Simulation summary

We ran r²SCAN on Hf3GeC (No. 63) and found that its V/N is 16.7 Å3/atom.
When cubic Laves phase Mo2Zr is calculated with r²SCAN, the N(EF) is 0.50 per eV per atom.
When In4SbS8 (No. 8) is calculated with r2SCAN+rVV10, the Vzz at the Sb nucleus is -18.7 ×10²¹ V/m², the ηQ(Sb) is 0.15, the magnitude of e²qQ/h at the Sb site is 246 MHz and the highest nuclear quadrupole resonance frequency of antimony is 73.4 MHz.
We ran r²SCAN on NaCl-type mercury selenide and found that its mean atoms-in-molecules (AIM) charge on Hg is 0.45 e and its mean atoms-in-molecules (AIM) charge on Se is -0.45 e.
We ran r2SCAN+rVV10 on C28H18N4O8Zn2 (P-1) and found that its computed minimum vertical gap between the valence and conduction bands is 3.25 eV.
When ZnMg3CsAs3 (No. 25) is calculated with r2SCAN+rVV10, the magnitude of e²qQ/h at the Zn site is 22.3 MHz and the highest nuclear quadrupole resonance frequency of zinc is 6.64 MHz.
When IrFeO5 (No. 2) is calculated with r2SCAN+U, the magnetic polarization J is 0.53 T and the Fermi-level spin polarization is -10 %.
We ran r2SCAN+rVV10 shifted to the HSE06 gap on AgSrBr2Cl (No. 11) and found that its RI (long-wavelength limit) is 1.89, its high-frequency relative permittivity is 3.56, its optical constant n at 589 nm is 1.93, its optical birefringence (λ → ∞) is 0.035, its birefringence value (Δn) at λ = 589 nm is 0.041 and its Abbe number Vd is 28.